{"compound": "the gas-phase reaction CrCp(CO)2(NO) → CrCp(CO)(NO) + CO", "method": "PBE0-D3(BJ)", "Cr-C internuclear distance to the outgoing ligand in the undissociated reactant [angstrom]": 1.843, "total Wiberg-Mayer bond index to the leaving ligand": 0.94, "relaxed bond force constant k_relaxed for the bond that dissociates [N/m]": 283, "QTAIM charge of the leaving ligand in the reactant [e]": -0.25, "electronic dissociation energy to frozen fragments [kJ mol⁻¹]": 211}
{"compound": "gas-phase reaction Cr(CO)5(thf) → Cr(CO)4(thf) + CO", "system": "thf: tetrahydrofuran", "method": "PBE0-D3(BJ)", "Cr-C internuclear distance to the outgoing ligand in the undissociated reactant [angstrom]": 1.890, "total Wiberg-Mayer bond index to the leaving ligand": 0.79, "relaxed bond force constant k_relaxed for the bond that dissociates [N/m]": 226, "QTAIM charge of the leaving ligand in the reactant [e]": -0.23, "electronic dissociation energy to frozen fragments [kJ mol⁻¹]": 184}
{"compound": "gas-phase reaction Cr(C2H4)(CO)5 → Cr(C2H4)(CO)4 + CO", "method": "PBE0-D3(BJ)", "Cr-C internuclear distance to the outgoing ligand in the undissociated reactant [angstrom]": 1.887, "total Wiberg-Mayer bond index to the leaving ligand": 0.79, "relaxed bond force constant k_relaxed for the bond that dissociates [N/m]": 230, "QTAIM charge of the leaving ligand in the reactant [e]": -0.22, "electronic dissociation energy to frozen fragments [kJ mol⁻¹]": 177}